Calculated properties

r2SCAN+rVV10 run on film of orthorhombic IrGe(001) on hexagonal BN(0001) finished: closest atomic contact across the interface = 3.14 Å, interfacial dipole = 0.665 eV
r2SCAN+rVV10 run on film of cubic Ag(111) on cubic Ca2Ta2O7(110) finished: closest atomic contact across the interface = 2.34 Å, interfacial dipole = 0.504 eV